Simulation summary

| Crystal | Symmetry | Case | Method | Remark | Work function [eV] |
|---|---|---|---|---|---|
| Y2NiIn | - | (110) film, about 7 Å thick (on the ordered crystal's own axes) | DFT (r2SCAN) | - | 3.47 |
| CaO2Y2(101) surface | I4/mmm, #139 | film thickness 11.3 Å | hybrid DFT (HSE06) | - | 2.48 |
| Ca9In4(101) surface | I4/m, #87 | film thickness 4.9 Å | hybrid DFT (HSE06) | - | 2.64 |
| MgNi2In | P63/mmc | (10-10) surface, 7.4 Å film | DFT (PBEsol) | - | 4.54 |
| MoReS3Se | Cm, #8 | free-standing 2D crystal, 3L | optB86b-vdW | doubtful | 4.34 |
| Al2BaPt(11-20) surface | R3m, #160 | film thickness 4.4 Å | hybrid DFT (HSE06) | - | 3.12 |
| Mo2NbSSe5 | Cm, #8 | free-standing 2D crystal, thickness 1 layer | r²SCAN+rVV10 | - | 5.64 |
| Mg4PdAl | - | (100) film, about 10 Å thick, with Cd for the outermost Mg | hybrid DFT (HSE06) | - | 4.09 |
| AgIn | - | (100)-oriented film, approximately 13 Å thick, indexed in the unit cell of the ordered structure | DFT (LDA) | - | 4.27 |
| AgAlRuTi(100) surface | I-4m2, #119 | film thickness 5.6 Å | hybrid DFT (HSE06) | - | 4.39 |
| Ni6Sc2Si(0001) surface | P-3m1, #164 | film thickness 10.6 Å | DFT (r2SCAN) | - | 4.55 |
| CoIn2Sc3(110) surface | P4/mmm, #123 | film thickness 6.7 Å | DFT (PBEsol) | - | 3.94 |
| Rh2Y2Zn(010) surface | Immm, #71 | film thickness 8.7 Å | HSE03 | - | 3.35 |
| In2Te(0001) surface | P-3m1, #164 | film thickness 22.1 Å | DFT (LDA) | - | 4.19 |
| MgZn2(001) surface | C2/c, #15 | film thickness 12.1 Å | DFT (r2SCAN) | - | 3.80 |
| Co2GeZn(110) surface | P4/mmm, #123 | film thickness 8.0 Å | DFT (r2SCAN) | - | 4.83 |